Computed values

Q: What does r2SCAN+rVV10 give for Fm-3m ScS(100) on Fm-3m ZrC(100)?
A: The interfacial work of separation is 1.16 J/m^2, the d_min (film–substrate) is 2.30 Å and the contact potential difference (CPD) is -1.17 eV.

Q: What does r2SCAN+rVV10 with HSE06 band edges give for P-3m1 Pr2O2S(01-11) on Pnma PbBr2(101) (remark: 4f levels left out)?
A: The valence band offset of Pr2O2S with respect to PbBr2 is 0.896 eV and the conduction band offset of Pr2O2S with respect to PbBr2 is 1.26 eV.

Task: estimate the r2SCAN+rVV10 result for C2/c BiO2(100) on R-3c Ga2O3(01-12).
Answer: interfacial work of separation 0.770 J/m^2, d_min (film–substrate) 2.04 Å and interface dipole potential -1.65 eV

Q: What does r2SCAN+rVV10 give for cubic CeO2(111) with a hexagonal BN(0001) overlayer, fit 2?
A: The interfacial work of separation is 0.412 J/m^2, the d_min (film–substrate) is 1.53 Å and the interface dipole potential is 0.564 eV.

Task: estimate the r2SCAN+rVV10 with HSE06 band edges result for hexagonal CdS(11-20) on trigonal GeO2(10-11).
Answer: valence band offset of CdS with respect to GeO2 2.40 eV and conduction band offset of CdS with respect to GeO2 -0.837 eV

Task: estimate the r²SCAN result for ZnS (Pbam, #55).
Answer: net spin moment 0.00 μB per atom

Q: What does r2SCAN+rVV10 give for LaCuSn (P63/mmc, #194)?
A: The ΔHf is -0.68 eV per atom.

Q: What does r2SCAN+rVV10 give for monoclinic ZrO2(111) with a cubic Al(100) overlayer (remark: this method failed a lab check: work of separation)?
A: The interfacial work of separation is 1.05 J/m^2.